DFT-PBEsol predicts that AuInPd [No. 216] (remark: doubtful: the cell and its end members may not have kept one structure) has an enthalpy of mixing ΔH$_{mix}$ from the Fm$\bar{3}$m end members AuIn$_{2}$ and AuPd$_{2}$ of -224.8 meV/atom.